Simulation summary

With PBEsol+DMFT, we obtain for yttrium replacing tantalum in TaCo2Al (space group Fm-3m) (1/8 substitution) a largest lasting moment of a d shell in the paramagnet of 0.515 μB and a largest instantaneous moment of a d shell of 1.459 μB. With HSE06, we obtain for a (101)-oriented Ba2Sr4Bi3O2 surface (space group I4/mmm) (14.9 Å thick film) a density of states within about 0.2 eV of the Fermi level of 0.503 states/eV per atom. With vdW-DF2, we obtain for a (11-20)-oriented Nb4GeC2Sb surface (space group P-6m2) (4.9 Å thick film) (remark: doubtful: it includes the strain energy of another functional's geometry) a surface energy of 1.50 J/m². Calculations on a neutral interstitial oxygen atom in Hf2Zr2TiSe10 (space group P3m1) (periodic cell with 45 atoms) with HSE06+D3(BJ) yield a theoretical widest gap near the Fermi level of 0.654 eV and a theoretical gap between filled and empty levels of 0.654 eV.